DFT results

surface reaction CH2CH_ads → CH2C_ads + H_ads on NiAl(110), Al/Ni termination
functional: rev-vdW-DF2
remark: this method missed its lab check
activation barrier from the adsorbed reactant: 0.50 eV